Computed values

TiCl2, 2D form by LDA+SOC -> calculated band gap 0.00 eV